Calculated properties

crystal & symmetry & functional & electrons per atom (filled shells, Al 3p) & band centre from the Fermi level (filled shells, Al 3p) [eV] \\
\hline
EuV$_2$Al$_{20}$ & No. 227 & r2SCAN meta-GGA & 2.1 & -4.29 \\